r2SCAN meta-GGA predicts that the (011) surface of ErZn2 [Imma] (ending in ErZn over Zn) has an isotropic part of the surface stress tensor (positive for tension) of 0.8 N/m.
r2SCAN meta-GGA gives the TiPt<sub>5</sub>Ga (101) surface [P4/mmm] (outermost layer half a layer of Pt, subsurface Pt and Pt) an isotropic part of the surface stress tensor (positive for tension) of 1.8 N/m.
r2SCAN meta-GGA predicts that the hexagonal perovskite Ba<sub>3</sub>NiIr<sub>2</sub>O<sub>9</sub> (10-10) surface (outermost layer half a layer of Ba<sub>2</sub>Ni<sub>2</sub>, subsurface O) has an isotropic part of the surface stress tensor (positive for tension) of 0.0 N/m.
r2SCAN+rVV10 gives the (150) surface of Ge2Te2S [Cmc21] (ending in Ge2TeS over 2 Te) an isotropic part of the surface stress tensor (positive for tension) of 0.1 N/m.
r2SCAN meta-GGA predicts that the LaY<sub>2</sub>Ni<sub>9</sub> (01-12) surface [R-3m] (outermost layer 3 Ni, subsurface Y) has an isotropic part of the surface stress tensor (positive for tension) of 1.8 N/m.
r2SCAN meta-GGA gives the YRhGa (100) surface [Pnma] (outermost layer Y, subsurface Ga) an isotropic part of the surface stress tensor (positive for tension) of 1.8 N/m.
r2SCAN meta-GGA predicts that the RhIr<sub>5</sub>B<sub>4</sub> (20-1) surface [C2/m] (outermost layer half a layer of Rh, subsurface IrB) has an isotropic part of the surface stress tensor (positive for tension) of 3.4 N/m.
r2SCAN meta-GGA predicts that the Co<sub>2</sub>GaAl (100) surface [Fm-3m] (outermost layer half a layer of GaAl, subsurface 2 Co) has an isotropic part of the surface stress tensor (positive for tension) of 2.5 N/m.
r2SCAN+U predicts that the GdMoO<sub>4</sub> (101) surface [I4<sub>1</sub>/amd] (outermost layer Gd, subsurface 2 O) has an isotropic part of the surface stress tensor (positive for tension) of -0.6 N/m.
r2SCAN meta-GGA predicts that the Ag<sub>6</sub>VF<sub>12</sub> (0001) surface [R-3] (outermost layer 3 F, subsurface 3 F and 3 Ag) has an isotropic part of the surface stress tensor (positive for tension) of 0.5 N/m.
r2SCAN meta-GGA predicts that the LaTiGe<sub>3</sub> (0001) surface [P6<sub>3</sub>/mmc] (outermost layer half a layer of Ti, subsurface LaGe<sub>3</sub>) has an isotropic part of the surface stress tensor (positive for tension) of 0.5 N/m.
r2SCAN+rVV10 gives the (001) surface of ReO2F3 [P21/c] (ending in O over O and F) an isotropic part of the surface stress tensor (positive for tension) of 0.0 N/m.
r2SCAN meta-GGA predicts that the (010) surface plane of enargite (Cu<sub>3</sub>AsS<sub>4</sub>) (outermost layer Cu<sub>2</sub>S<sub>2</sub>, subsurface CuAsS<sub>2</sub>) has an isotropic part of the surface stress tensor (positive for tension) of -0.2 N/m.
r2SCAN meta-GGA gives the UCr<sub>2</sub>Al<sub>20</sub> (110) surface [Fd-3m] (outermost layer half a layer of CrAl, subsurface 2 Al) an isotropic part of the surface stress tensor (positive for tension) of 2.2 N/m.
r2SCAN meta-GGA gives the (101) surface of HfAl2Ge [I4/mmm] (ending in half a plane of Ge over Al) an isotropic part of the surface stress tensor (positive for tension) of 1.3 N/m.
r2SCAN+rVV10 predicts that the (021) surface plane of ZrTe<sub>5</sub> (zirconium pentatelluride) [Cmcm] (outermost layer half a layer of Te, subsurface half a layer of Te and Te) has an isotropic part of the surface stress tensor (positive for tension) of 0.3 N/m.